## trigonal ScAl3SiC4 [P3m1]
r²SCAN results
magnetic moment: 0.0 μB/atom

## tetragonal Y5Pd2Au [P4/ncc]
r²SCAN results
magnetic moment: 0.1 μB/atom